Computed values

DFT-r2SCAN gives an O atom (bonded to 2 In, 1 Ga and 1 Zn at 1.87 to 2.24 Å) in low-density a-InGaZnO4 (ρ = 4.75 g/cm³) (defect-free, quenched sample 8) (remark: such values missed their lab check; a learned potential made the glass; the sign means little, as η is near 1) a ¹⁷O NMR quadrupolar coupling parameter C_Q of -2.64 MHz and a quadrupolar asymmetry parameter η_Q of 0.93.